- tetragonal Mg2ZrTiIr2Zn2 [P-4m2]: SOGGA heat of formation -0.42 eV/atom
- cubic intermetallic Ir2HgGa [Pm-3m]: r2SCAN meta-GGA (remark: doubtful) optical reflectivity at a wavelength of 589 nm 50.61 %, real refractive index (589 nm) 3.236, Im(ñ) at 589 nm 2.874, Im(ñ) at 193 nm 2.122
- rhombohedral In3Al2P4As [R3m]: LAK electron effective mass 0.39 mₑ
- monoclinic Ba4Sn2As5 (barium tin arsenide) [P2/m]: r2SCAN meta-GGA average DOS within approximately ±0.4 eV of the Fermi level 0.471 states/eV per atom